infinite-layer CaCuO2 was studied in SevenNet-0 (machine-learned potential), where its lowest zone-center optical phonon frequency (negative if imaginary) equals 112.9 cm-1. Ta4InC2P (P-6m2) was studied in HSEsol, where its lowest zone-center optical phonon frequency (negative if imaginary) equals 78.32 cm-1. orthorhombic BaAgZnAl2 intermetallic (Imm2, No. 44) was studied in PET-MAD-S 1.6 (machine-learned potential), where its lowest zone-center optical phonon frequency (negative if imaginary) equals 67.45 cm-1. Ti2W3 (R-3m) (+1% biaxial strain in the (0001) plane) was studied in HSE, where its lowest zone-center optical phonon frequency (negative if imaginary) equals 149.8 cm-1. Within GGA-PBEsol, W4MoC5 (Amm2) is found to have a lowest zone-center optical phonon frequency (negative if imaginary) of 168.1 cm-1, an electron-phonon coupling parameter of 0.155 and an electron mean free path at 300 K of 24.05 nm. orthorhombic Cd3S2Te (Imm2, No. 44) was studied in GGA-PBEsol, where its lowest zone-center optical phonon frequency (negative if imaginary) equals 39.73 cm-1, its lattice thermal conductivity at 300 K, averaged over x, y and z equals 5.303 W/mK and its average κ_L at 300 K (isotopically pure) equals 5.409 W/mK. Within r²SCAN, monoclinic Cd2BN2Cl (C2/c, No. 15) is found to have a lowest zone-center optical phonon frequency (negative if imaginary) of 38.97 cm-1, an average ε_∞ of 4.037 and a direction-averaged n(0) of 2.009. Within PET-OMAD-S (machine-learned potential), rhombohedral Hg6S5Se (R3m, No. 160) is found to have a lowest zone-center optical phonon frequency (negative if imaginary) of 14.54 cm-1. Within HSE, NaIn3P2Te2 (P-4m2) (-3% biaxial strain in the (001) plane, other dimensions held) is found to have a lowest zone-center optical phonon frequency (negative if imaginary) of 14.49 cm-1. Within GGA-PBEsol, GaGeO3 (P-31m) (-2.4% uniaxial strain along [11-20]) is found to have a lowest zone-center optical phonon frequency (negative if imaginary) of 136.9 cm-1, an average ε_∞ of 4.080 and a direction-averaged n(0) of 2.020. Within PET-OMat-S (machine-learned potential), cubic ZrPd2In intermetallic (Fm-3m, No. 225) is found to have a lowest zone-center optical phonon frequency (negative if imaginary) of 64.97 cm-1. tetragonal Ni2P (nickel phosphide) (I4/mcm, No. 140) (at p = 8 GPa) was studied in GGA-PBEsol, where its lowest zone-center optical phonon frequency (negative if imaginary) equals 54.11 cm-1. Within HSE, tetragonal GdSnAl3 intermetallic (I4mm, No. 107) (at the lattice parameters of GdGaAl3) is found to have a lowest zone-center optical phonon frequency (negative if imaginary) of 62.47 cm-1. Within GGA-PBEsol, orthorhombic ordered In1.5Ga0.5NAs (Cmm2, No. 35) is found to have a lowest zone-center optical phonon frequency (negative if imaginary) of 60.55 cm-1. Within HSE, B2 NiAl (Pm-3m, No. 221) (strained +1.5% in shear between [110] and [001]) is found to have a lowest zone-center optical phonon frequency (negative if imaginary) of 281.7 cm-1. orthorhombic In3P2As (Imm2, No. 44) was studied in GGA-PBEsol, where its lowest zone-center optical phonon frequency (negative if imaginary) equals 55.59 cm-1.